First-principles data

Task: estimate the r²SCAN result for Cd2AsCl [I-42d] (remark: doubtful).
Answer: direction-averaged hole mass m_h (harmonic mean) 2.380 m_e

Task: estimate the GGA-PBEsol result for GaAlBP3 [Imm2, No. 44].
Answer: direction-averaged hole mass m_h (harmonic mean) 0.280 m_e, VRH shear modulus G 62.96 GPa, Young's modulus (Voigt–Reuss–Hill average) 157.3 GPa, Poisson's ratio (Hill) 0.249 and empirical-model Hv 9.507 GPa

Q: What does rVV10 give for In6TeS5 [Cm, No. 8] (remark: doubtful: the gap is so narrow that the bands may be inverted)?
A: The direction-averaged hole mass m_h (harmonic mean) is 0.122 m_e.

Q: What does PBEsol+D3(BJ) give for NaLaTe2 [R-3m]?
A: The direction-averaged hole mass m_h (harmonic mean) is 0.800 m_e, the VRH shear modulus G is 19.40 GPa, the Young's modulus (Voigt–Reuss–Hill average) is 49.17 GPa, the elastic stiffness constant C11 is 69.41 GPa and the elastic stiffness constant C12 is 20.62 GPa.

Q: What does GGA-PBEsol give for Mg5CdHfO8 [Immm, No. 71] (remark: doubtful: two programs disagree under PBEsol)?
A: The direction-averaged hole mass m_h (harmonic mean) is 1.492 m_e.

Task: estimate the r²SCAN result for Mg2Y2Cu2AsP3 [Cm].
Answer: direction-averaged hole mass m_h (harmonic mean) 0.298 m_e, highest zone-center phonon frequency of the computed cell 365.7 cm^-1 and energy relative to the composition-weighted average of MgYCuP2 and MgYCuAs2 in their P3m1 forms 8.680 meV per atom

Task: estimate the LDA (VWN) result for VCoGe [F-43m] (remark: doubtful).
Answer: direction-averaged hole mass m_h (harmonic mean) 0.760 m_e

Task: estimate the HSE result for Ca4HgO5 [I4/m, No. 87] (remark: doubtful).
Answer: direction-averaged hole mass m_h (harmonic mean) 1.445 m_e

Task: estimate the HSE06+D3(BJ) result for SiGeS4 [P21, No. 4].
Answer: direction-averaged hole mass m_h (harmonic mean) 1.505 m_e, highest zone-center phonon frequency of the computed cell 587.3 cm^-1 and energy relative to the composition-weighted average of SiS2 and GeS2 in their P21/c forms 0.201 meV per atom

Task: estimate the r²SCAN result for Cs2PoBr5Cl [I4mm, No. 107].
Answer: direction-averaged hole mass m_h (harmonic mean) 1.776 m_e, highest zone-center phonon frequency of the computed cell 240.5 cm^-1 and energy relative to the composition-weighted average of Cs2PoBr6 and Cs2PoCl6 in their Fm-3m forms 2.454 meV per atom

Q: What does DFT-LDA give for LiYC [F-43m]?
A: The direction-averaged hole mass m_h (harmonic mean) is 0.933 m_e.

Task: estimate the rVV10 result for Sr2Hf2ZrO8 [C2/m, No. 12].
Answer: direction-averaged hole mass m_h (harmonic mean) 2.403 m_e

Q: What does LAK give for NaLiSeO4 [F-43m, No. 216] (remark: doubtful)?
A: The direction-averaged hole mass m_h (harmonic mean) is 2.257 m_e.

Q: What does GGA-PBEsol give for SrPtH4 [Immm, No. 71]?
A: The direction-averaged hole mass m_h (harmonic mean) is 0.421 m_e, the VRH shear modulus G is 20.08 GPa, the Young's modulus (Voigt–Reuss–Hill average) is 52.23 GPa, the Poisson's ratio (Hill) is 0.301 and the polycrystalline longitudinal sound velocity is 3.235 km/s.

Q: What does SOGGA give for SrAc2S2H4 [I4/mmm, No. 139]?
A: The direction-averaged hole mass m_h (harmonic mean) is 0.391 m_e, the VRH shear modulus G is 40.61 GPa, the Young's modulus (Voigt–Reuss–Hill average) is 100.2 GPa, the elastic stiffness constant C11 is 135.6 GPa and the elastic stiffness constant C12 is 48.64 GPa.

Task: estimate the r²SCAN result for BaSr2CdTe4 [P2/m, No. 10].
Answer: direction-averaged hole mass m_h (harmonic mean) 0.361 m_e

Task: estimate the r²SCAN result for Ca2MgS3 [Cc, No. 9] (remark: doubtful).
Answer: direction-averaged hole mass m_h (harmonic mean) 7.529 m_e

Q: What does r²SCAN+rVV10 give for Ca4TaNbN6 [C2, No. 5]?
A: The direction-averaged hole mass m_h (harmonic mean) is 0.567 m_e.

Task: estimate the r²SCAN+SOC result for BeCd2ZnTe4 [R3m].
Answer: direction-averaged hole mass m_h (harmonic mean) 0.225 m_e

Q: What does rev-vdW-DF2 give for Al3As3Si3SeS2 [P31m]?
A: The direction-averaged hole mass m_h (harmonic mean) is 0.367 m_e, the VRH shear modulus G is 21.44 GPa, the Young's modulus (Voigt–Reuss–Hill average) is 53.16 GPa, the highest zone-center phonon frequency of the computed cell is 496.3 cm^-1, the energy relative to the composition-weighted average of AlAsSiS and AlAsSiSe in their P3m1 forms is -1.724 meV per atom and the Poisson's ratio (Hill) is 0.240.

Q: What does BEEF-vdW give for Ag3AsS4 [I-42m] (remark: doubtful)?
A: The direction-averaged hole mass m_h (harmonic mean) is 1.021 m_e.

Task: estimate the SG4 result for NaRbBi2Te4 [C2].
Answer: direction-averaged hole mass m_h (harmonic mean) 1.806 m_e

Task: estimate the r²SCAN result for Na2BeGeSe2S2 [C2, No. 5].
Answer: direction-averaged hole mass m_h (harmonic mean) 0.593 m_e, highest zone-center phonon frequency of the computed cell 536.1 cm^-1 and energy relative to the composition-weighted average of Na2BeGeSe4 and Na2BeGeS4 in their I-4 forms 3.97 meV per atom

Q: What does MN15-L give for ZnAl2Se3S [Cm, No. 8] (remark: doubtful)?
A: The direction-averaged hole mass m_h (harmonic mean) is 0.704 m_e.